DFT results

At the HSE06@PBE level, a sheet of Sn3Se5S (+3% biaxial strain in its plane) (remark: doubtful) shows an electron affinity (EA) of 5.1 eV.
At the DFT (PBEsol) level, an ultrathin sheet of ordered InTe0.25Se0.25S0.5 (remark: doubtful) shows an electron affinity (EA) of 4.6 eV.
According to PBEsol+D3(BJ), an ultrathin sheet of ordered In0.5Ga0.5S0.5Se0.5 (remark: doubtful) has an electron affinity (EA) of 4.7 eV.
At the DFT (PBEsol) level, an ultrathin sheet of magnesium dichloride (MgCl2) shows an electron affinity (EA) of 2.2 eV.
At the DFT (PBEsol) level, a sheet of ScSbSTe2 shows an electron affinity (EA) of 4.8 eV.
At the DFT (PBEsol) level, an ultrathin sheet of S4Se2Sn3 shows an electron affinity (EA) of 5.2 eV.
At the DFT-LDA level, an ultrathin sheet of gallium(III) nitride (GaN) shows an electron affinity (EA) of 3.2 eV.
At the HSE06@PBE level, a sheet of Sb3GaSe2Te4 shows an electron affinity (EA) of 4.2 eV.
According to revPBE+SOC, an ultrathin sheet of BrPZn2 (uniaxial strain of -0.75% parallel to the shortest primitive vector) (remark: doubtful) has an electron affinity (EA) of 3.7 eV.
At the HSE06@PBE level, a sheet of GaSe shows an electron affinity (EA) of 3.7 eV.
At the HSE06 hybrid DFT level, a sheet of CoNiBr4 (+2.25% biaxial strain in its plane) shows an electron affinity (EA) of 4.7 eV.
At the rSCAN level, an ultrathin sheet of IrNbS4 shows an electron affinity (EA) of 5.1 eV.
According to HSE06@PBE, an ultrathin sheet of CdO4Sn3 (remark: doubtful) has an electron affinity (EA) of 2.4 eV.
According to r2SCAN meta-GGA, a sheet of ThTe3 has an electron affinity (EA) of 4.7 eV.
At the DFT-LDA level, an ultrathin sheet of CdO2Sn (using the PbSnO2 cell parameters) shows an electron affinity (EA) of 3.5 eV.
At the DFT (PBEsol) level, a sheet of WSSe (remark: doubtful) shows an electron affinity (EA) of 4.0 eV.
According to MS2, an ultrathin sheet of tungsten telluride (WTe2) has an electron affinity (EA) of 3.6 eV.
According to DFT (PBEsol), an ultrathin sheet of Pt2S2SeSnTe3 (uniaxial strain of +1.2% parallel to the shortest primitive vector) (remark: doubtful) has an electron affinity (EA) of 4.2 eV.
At the DFT-LDA level, an ultrathin sheet of ordered Zn0.75Cd0.25Br2 (using the Zn3CoBr8 cell parameters) shows an electron affinity (EA) of 3.8 eV.
According to r2SCAN meta-GGA, an ultrathin sheet of ordered Hf0.5Zr0.5S2 (uniaxial strain of +3.6% parallel to the shortest primitive vector) has an electron affinity (EA) of 5.2 eV.
According to PBEsol+SOC, an ultrathin sheet of ordered TiS1.5Se0.5 has an electron affinity (EA) of 5.9 eV.
According to DFT (PBE), an ultrathin sheet of S3Se3W2Zr (remark: doubtful) has an electron affinity (EA) of 5.3 eV.
According to r2SCAN+D3(BJ), a sheet of As2S3 has an electron affinity (EA) of 3.4 eV.
According to DFT (PBEsol), a sheet of BiSbSe3 has an electron affinity (EA) of 5.0 eV.
According to r2SCAN meta-GGA, a sheet of MgFeClBr3 has an electron affinity (EA) of 5.1 eV.
At the HSE06 hybrid DFT level, a sheet of WMoS4 (+1% uniaxial strain in its plane, at right angles to a shortest lattice vector) shows an electron affinity (EA) of 3.9 eV.
According to r2SCAN meta-GGA, an ultrathin sheet of HfSSe (remark: doubtful) has an electron affinity (EA) of 4.9 eV.
According to HSE06@PBE, a sheet of BiSb3Se6 has an electron affinity (EA) of 4.8 eV.
At the r2SCAN+rVV10 level, an ultrathin sheet of ordered Mo0.25W0.75S0.5Se1.5 (-1% in-plane biaxial strain) (remark: doubtful) shows an electron affinity (EA) of 3.9 eV.
At the HSE06 hybrid DFT level, an ultrathin sheet of molybdenum disulphide (MoS2) shows an electron affinity (EA) of 4.2 eV.
At the PW91 level, a sheet of CdZnCl4 (+1% biaxial strain in its plane) shows an electron affinity (EA) of 4.1 eV.
According to rev-vdW-DF2, an ultrathin sheet of PtS2Se2Sn (εyy = +2%, other strain components zero, y in-plane and ⊥ shortest lattice vector) (remark: doubtful) has an electron affinity (EA) of 4.6 eV.